Computed values

Within LAK on r2SCAN geometries, a Zn atom (bonded to 4 O at 1.90 to 2.00 Å) in a-In–Ga–Zn–O with cation ratio In:Ga:Zn = 5:1:6 (undefected host, quenched structure no. 6) (remark: such values missed their lab check; a learned potential made the glass) is found to have a quadrupole coupling C_Q of ⁶⁷Zn of -13.1 MHz.
A Zn atom (bonded to 4 O; to 5 O without the defect; 2.42 Å from the defect) at an O vacancy (charge +2; the missing O was bonded to 1 Ga and 3 Zn; nearest metals Ga at 2.1 Å, Zn at 2.3 Å, Zn at 2.4 Å, Zn at 2.5 Å and Zn at 3.2 Å) in amorphous Ga-Zn oxide (Ga:Zn = 1:2) was studied in HSE06 on r2SCAN geometries (remark: such values missed their lab check; a learned potential made the glass; the sign means little, as η is near 1), where its quadrupole coupling C_Q of ⁶⁷Zn equals -25.1 MHz.